Q: What does r2SCAN+rVV10 give for α-PbO₂-type TiO₂ with 1 Sr and 2 Ta both substituting for Ti per 16 formula units (lowest-energy configuration found, zero stress, space group P1) (remark: not checked against measurements; the α-PbO2-type cell is partly reconstructed; the α-PbO2-type cell's phonons weren't tested)?
A: The smallest unit-cell parameter is 4.617 angstrom, the intermediate unit-cell length is 4.971 angstrom, the largest of the lattice constants a, b and c is 5.533 angstrom, the volume per f.u. is 31.73 Å^3 and the Δr_max from ideal atomic positions is 0.78 angstrom.